HSE06 on r²SCAN geometries gives a Zn atom (bonded to 4 O at 1.91 to 2.07 Å) in reduced-density amorphous InGaZnO4 (ρ = 4.75 g cm⁻³) (quenched sample no. 7, free of defects) (remark: such values missed their lab check; a learned potential made the glass) a ⁶⁷Zn NQCC (C_Q) of -22.6 MHz. r²SCAN gives a Zn atom (bonded to 4 O; 3.23 Å from the defect) at an O vacancy (charge 0; the missing O was bonded to 1 In, 1 Ga and 1 Zn; nearest metals Ga at 1.4 Å, In at 1.8 Å, Zn at 2.4 Å, Zn at 3.2 Å and Zn at 3.3 Å) in amorphous In-Ga-Zn oxide (In:Ga:Zn = 1:1:2) (remark: such values missed their lab check; a learned potential made the glass; the sign means little, as η is near 1) a ⁶⁷Zn NQCC (C_Q) of 30.5 MHz and an asymmetry η_Q of the quadrupole coupling tensor of 0.97.